First-principles data

compound, symmetry, case, functional, remark, highest zone-center phonon [cm-1]
AgCuCdSiSe4, I-4, "uniaxial strain ∥ [110]: +3.6%, transverse dimensions constant", SevenNet-0 (machine-learned potential), without LO-TO splitting, 352
LiVTe2, P63/mmc, -, r²SCAN, without LO-TO splitting, 332